First-principles data

The (010) surface of Sc2TiRu3Si3 (Amm2) (5.8 Å film) was studied in DFT-r2SCAN, where its mean density of states in a window of roughly ±0.2 eV centred on E_F equals 0.793 states/eV per atom.
Sc3Zr3MnAs2 (No. 157) was studied in DFT-HSE06, where its mean density of states in a window of roughly ±0.4 eV centred on E_F equals 0.880 states/eV per atom.